Computed values

- rhombohedral AuCs2Cl (No. 166): SevenNet-0 (machine-learned potential) elastic stiffness constant C44 5.84 GPa, Poisson's ratio (Hill) 0.373, longitudinal acoustic velocity (polycrystalline average) 1.835 km s⁻¹, transverse wave speed cT in a polycrystalline solid 0.826 km s⁻¹, Debye temperature ΘD from the average sound velocity 76.09 K
- tetragonal Ca5Se4Te (No. 87): PET-OMat-S+D3(BJ) (machine-learned potential) elastic stiffness constant C44 24.62 GPa, Poisson's ratio (Hill) 0.226, longitudinal acoustic velocity (polycrystalline average) 4.795 km s⁻¹, transverse wave speed cT in a polycrystalline solid 2.852 km s⁻¹, Debye temperature ΘD from the average sound velocity 315.0 K
- hexagonal SnInNi2 (No. 194): PET-OMat-S (machine-learned potential) elastic stiffness constant C44 43.19 GPa, Poisson's ratio (Hill) 0.323, longitudinal acoustic velocity (polycrystalline average) 4.341 km s⁻¹, transverse wave speed cT in a polycrystalline solid 2.221 km s⁻¹, Debye temperature ΘD from the average sound velocity 291.4 K
- tetragonal GaAgMg2Te4 (No. 121): PET-OMAD-S (machine-learned potential) elastic stiffness constant C44 18.26 GPa, Poisson's ratio (Hill) 0.333, longitudinal acoustic velocity (polycrystalline average) 3.473 km s⁻¹, transverse wave speed cT in a polycrystalline solid 1.737 km s⁻¹, Debye temperature ΘD from the average sound velocity 183.4 K
- Al4PAs3 (P-4m2): PET-OMAD-S (machine-learned potential) elastic stiffness constant C44 48.78 GPa, Poisson's ratio (Hill) 0.277, empirically estimated Vickers hardness 5.615 GPa, longitudinal acoustic velocity (polycrystalline average) 5.958 km s⁻¹, transverse wave speed cT in a polycrystalline solid 3.311 km s⁻¹, Debye temperature ΘD from the average sound velocity 390.3 K
- GeZr4S3Se7 (P3m1): SevenNet-l3i5+D3(BJ) (machine-learned potential) elastic stiffness constant C44 7.57 GPa, Poisson's ratio (Hill) 0.287
- CaLaInSn (F-43m): BEEF-vdW elastic stiffness constant C44 30.84 GPa, Poisson's ratio (Hill) 0.315
- rhombohedral RhKTe2 (No. 166): PET-MAD-S 1.6 (machine-learned potential) elastic stiffness constant C44 21.20 GPa, Poisson's ratio (Hill) 0.270, longitudinal acoustic velocity (polycrystalline average) 3.450 km s⁻¹, transverse wave speed cT in a polycrystalline solid 1.936 km s⁻¹, Debye temperature ΘD from the average sound velocity 211.4 K
- rhombohedral Sc2SbS (No. 160): PET-MAD-S 1.6 (machine-learned potential) elastic stiffness constant C44 43.26 GPa, Poisson's ratio (Hill) 0.259, longitudinal acoustic velocity (polycrystalline average) 5.270 km s⁻¹, transverse wave speed cT in a polycrystalline solid 3.007 km s⁻¹, Debye temperature ΘD from the average sound velocity 355.0 K
- tetragonal Pt5ScSi (No. 123): MACE-MPA-0 (machine-learned potential) elastic stiffness constant C44 74.77 GPa, Poisson's ratio (Hill) 0.330, longitudinal acoustic velocity (polycrystalline average) 4.379 km s⁻¹, transverse wave speed cT in a polycrystalline solid 2.206 km s⁻¹, Debye temperature ΘD from the average sound velocity 292.7 K
- MoPd3 (I4/mmm): MACE-MPA-0 (machine-learned potential) elastic stiffness constant C44 129.2 GPa, Poisson's ratio (Hill) 0.305, longitudinal acoustic velocity (polycrystalline average) 5.358 km s⁻¹, transverse wave speed cT in a polycrystalline solid 2.835 km s⁻¹, Debye temperature ΘD from the average sound velocity 380.2 K
- rhombohedral PbGeSi3 (No. 160): PET-OMat-S (machine-learned potential) elastic stiffness constant C44 28.28 GPa, Poisson's ratio (Hill) 0.263, longitudinal acoustic velocity (polycrystalline average) 4.530 km s⁻¹, transverse wave speed cT in a polycrystalline solid 2.570 km s⁻¹, Debye temperature ΘD from the average sound velocity 291.4 K